hexagonal Sm(OH)3: calculated and measured properties

Formation energy: calculated: HSE06+D3 -2.071 eV/atom; r2SCAN+rVV10 -2.14 eV/atom | expt.: -1292 kJ/mol, or -1.913 eV/atom (formation enthalpy, 298.15 K)
Lattice constant a: calculated: PBE 6.449 Å | expt.: 6.35 Å (hexagonal); 6.36 Å (hexagonal); 6.368 Å
Density: calculated: PBE 5.041 g/cm³; r2SCAN+rVV10 5.3 g/cm³; HSE06+D3 5.37 g/cm³ | expt.: 5210 kg/m³, or 5.21 g/cm³ (hexagonal); 5.25 g/cm³
Lattice constant c: calculated: PBE 3.684 Å | expt.: 3.66 Å (hexagonal); 3.683 Å; 3.65 Å (hexagonal)